HfN (Fm$\bar{3}$m), $\mathrm{Os_{Hf}}$ defect by PBEsol on r2SCAN geometries (remark: not checked against measurements) -> solution energy (against bulk Os and bulk Hf) 6.07 eV
Pd$_2$Si (P$\bar{6}$2m), $\mathrm{La_{Pd}}$ defect, energetically preferred site among the inequivalent ones by RPBE on r2SCAN geometries (remark: not checked against measurements) -> solution energy (against bulk La and bulk Pd) 0.09 eV
TaN (P-62m), Au on N's site by r²SCAN (remark: not checked against measurements; may not be converged with the cell's size) -> solution energy (against bulk Au and N2) 9.82 eV
TiSi2 (Cmcm), interstitial Os by PBEsol on r2SCAN geometries (remark: not checked against measurements) -> solution energy (against bulk Os) 1.94 eV
Al$_2$Pt (Fm$\bar{3}$m), $\mathrm{Nb_{Al}}$ defect by r²SCAN (remark: not checked against measurements) -> solution energy (against bulk Nb and bulk Al) 1.46 eV
IrSi (Pnma), $\mathrm{Zr_{Si}}$ defect, Δμ$_i$ ≤ 0 and vacancy E$_f$ ≥ 0 as the only bounds on the rich limits, no limits from other compounds by r²SCAN (remark: not checked against measurements) -> solution energy (Ir-rich, Zr from bulk Zr) -0.65 eV, solution energy (Si-rich, Zr from bulk Zr) 0.81 eV
Si$_2$W (I4/mmm), $\mathrm{Pd_{Si}}$ defect, Δμ$_i$ ≤ 0 and vacancy E$_f$ ≥ 0 as the only bounds on the rich limits, no limits from other compounds by PBEsol on r2SCAN geometries (remark: not checked against measurements; may not be converged with the cell's size) -> solution energy (W-rich, Pd from bulk Pd) 1.17 eV, solution energy (Si-rich, Pd from bulk Pd) 1.84 eV
CTa (Fm$\bar{3}$m), $\mathrm{Rh_{i}}$ defect by r²SCAN (remark: not checked against measurements) -> solution energy (against bulk Rh) 8.11 eV